{"compound": "In2Al2N3As", "space_group": "Cmm2", "system": "at 1.5 GPa", "method": "PET-OMat-S (machine-learned potential)", "remark": "without LO-TO splitting", "maximum zone-center phonon frequency (no LO-TO splitting) [cm-1]": 604}
{"compound": "CoTaGe", "space_group": "P4/nmm", "system": "under uniaxial strain of +1.5% in the [001] direction", "method": "DFT-PBEsol", "remark": "without LO-TO splitting", "maximum zone-center phonon frequency (no LO-TO splitting) [cm-1]": 325}
{"compound": "L12 tantalum trialuminide", "method": "DFT-PBEsol", "remark": "without LO-TO splitting", "maximum zone-center phonon frequency (no LO-TO splitting) [cm-1]": 337}
{"compound": "ZnSbSe2S", "space_group": "P-1", "method": "rVV10", "remark": "without LO-TO splitting", "maximum zone-center phonon frequency (no LO-TO splitting) [cm-1]": 324}
{"compound": "MgCN2", "space_group": "R-3m", "method": "DFT-PBEsol", "remark": "without LO-TO splitting", "maximum zone-center phonon frequency (no LO-TO splitting) [cm-1]": 2145}
{"compound": "β-molybdenum monoboride", "method": "optB88-vdW", "remark": "without LO-TO splitting", "maximum zone-center phonon frequency (no LO-TO splitting) [cm-1]": 658}
{"compound": "CuIrMo6", "space_group": "P4/mmm", "method": "DFT-PBEsol", "remark": "without LO-TO splitting", "maximum zone-center phonon frequency (no LO-TO splitting) [cm-1]": 254}
{"compound": "AgMgCsO2", "space_group": "Cmme", "method": "r²SCAN+D3(BJ)", "remark": "without LO-TO splitting", "maximum zone-center phonon frequency (no LO-TO splitting) [cm-1]": 564}
{"compound": "XeF2", "space_group": "I4/mmm", "system": "at 6 GPa", "method": "DFT (LDA)", "remark": "without LO-TO splitting", "maximum zone-center phonon frequency (no LO-TO splitting) [cm-1]": 511}
{"compound": "CuRh3", "space_group": "P4/mmm", "method": "PET-OMat-S (machine-learned potential)", "remark": "without LO-TO splitting", "maximum zone-center phonon frequency (no LO-TO splitting) [cm-1]": 242}
{"compound": "Tl2BaS2Se2", "space_group": "Cccm", "method": "MACE-MPA-0 (machine-learned potential)", "remark": "without LO-TO splitting", "maximum zone-center phonon frequency (no LO-TO splitting) [cm-1]": 274}
{"compound": "manganese metasilicate (MnSiO3)", "space_group": "R-3", "system": "under biaxial strain of +0.8% in the (0001) plane", "method": "DFT-r2SCAN", "remark": "without LO-TO splitting", "maximum zone-center phonon frequency (no LO-TO splitting) [cm-1]": 784}
{"compound": "Rh2CuAl", "space_group": "P4/mmm", "method": "DFT-r2SCAN", "remark": "doubtful: differences from other cells or methods may come from unequal k-meshes, smearings or other settings; without LO-TO splitting", "maximum zone-center phonon frequency (no LO-TO splitting) [cm-1]": 312}
{"compound": "PdRb2TeSe", "space_group": "Imm2", "method": "DFT (LDA)", "remark": "without LO-TO splitting", "maximum zone-center phonon frequency (no LO-TO splitting) [cm-1]": 223}
{"compound": "K5H4F", "space_group": "C2/m", "method": "PET-MAD-S 1.6 (machine-learned potential)", "remark": "without LO-TO splitting", "maximum zone-center phonon frequency (no LO-TO splitting) [cm-1]": 757}
{"compound": "Al3Pt2", "space_group": "I4/mmm", "system": "at the lattice parameters of Ru2Al3", "method": "PET-MAD-S 1.6 (machine-learned potential)", "remark": "without LO-TO splitting", "maximum zone-center phonon frequency (no LO-TO splitting) [cm-1]": 389}
{"compound": "BiSb3O8", "space_group": "C2", "system": "under biaxial strain of +1% in the (001) plane", "method": "DFT-r2SCAN", "remark": "without LO-TO splitting", "maximum zone-center phonon frequency (no LO-TO splitting) [cm-1]": 780}
{"compound": "MgCu2SiSe4", "space_group": "I-42m", "method": "DFT-r2SCAN", "remark": "without LO-TO splitting", "maximum zone-center phonon frequency (no LO-TO splitting) [cm-1]": 408}
{"compound": "Nb2Co", "space_group": "I4/mcm", "method": "HSE03", "remark": "without LO-TO splitting", "maximum zone-center phonon frequency (no LO-TO splitting) [cm-1]": 315}
{"compound": "ordered Hg0.2Cd0.8S0.2Te0.8", "space_group": "R3m", "system": "under biaxial strain of +1.6% in the (0001) plane", "method": "DFT-r2SCAN", "remark": "without LO-TO splitting", "maximum zone-center phonon frequency (no LO-TO splitting) [cm-1]": 264}
{"compound": "ordered Ba0.5Sr0.5NbO3", "space_group": "Fm-3m", "system": "pressure: 7.5 GPa", "method": "DFT-r2SCAN", "remark": "without LO-TO splitting", "maximum zone-center phonon frequency (no LO-TO splitting) [cm-1]": 773}
{"compound": "Ga4AsSb3", "space_group": "P3m1", "system": "on the lattice of In4AsSb3", "method": "DFT-PBEsol", "remark": "without LO-TO splitting", "maximum zone-center phonon frequency (no LO-TO splitting) [cm-1]": 191}
{"compound": "Sn2ScLiO6", "space_group": "R3", "system": "under uniaxial strain of +2.4% in the [0001] direction", "method": "DFT-PBEsol", "remark": "without LO-TO splitting", "maximum zone-center phonon frequency (no LO-TO splitting) [cm-1]": 661}
{"compound": "MoRb3O3F3", "space_group": "R3", "method": "DFT-HSE06", "remark": "without LO-TO splitting", "maximum zone-center phonon frequency (no LO-TO splitting) [cm-1]": 937}